Calculated properties

According to HISS, VMgF$_{6}$ [Cm] has a computed band gap of 4.30 eV.